| compound | space group | system | method | remark | result |
|---|---|---|---|---|---|
| EuTl3 | Pm-3m, #221 | - | PBE | - | density ρ 10.76 g/cm3; energy above the convex hull of competing phases -35 meV atom⁻¹; cohesive energy per atom 2.27 eV/atom; D(EF) 0.85 per eV per atom |
| RbCoCrF6 | F-43m, #216 | - | r2SCAN+U | - | atomic volume 14.1 A^3/atom |
| CoCrF6 | I4/m, #87 | start: HSE06 | G0W0@HSE06 | - | bandgap from single-shot GW on top of HSE06 4.04 eV; spin-conserving Eg^dir (G0W0/HSE06) 4.10 eV; exchange splitting of the conduction band minimum from G0W0 on top of HSE06 3.98 eV; valence band edge spin splitting (HSE06+G0W0) 2.14 eV |
| PrAuBi2 | P4/nmm, #129 | - | HSE06 | 4f levels left out | calculated VBM–CBM gap 0.00 eV |